Calculated properties

Compound & Space group & System & Functional & Result & experiment \\
\hline
GeSb$_2$S$_4$ & #160 & - & rVV10 & a 3.926 Å; cell length c 38.20 Å & - \\
rock salt lead monotelluride & #225 & (001) slab, t$_{film}$ = 9.8 Å & HSE06@PBE & CBM depth below vacuum 3.59 eV & PbTe (Fm-3m): electron affinity = 4.6 eV \\
PtTiSe$_2$Te$_2$ & #156 & ultrathin sheet, 1L nanosheet & DFT (PBE) & N(E) within ~0.2 eV of E$_F$ 0.378 states/eV per atom & - \\
lithium vanadium oxyfluoride (Li$_2$VO$_2$F) & - & slab model of the (100) surface, with a thickness of about 9 Å, orientation given in the ordered crystal's own axes & DFT (PBEsol) & WF 3.01 eV & - \\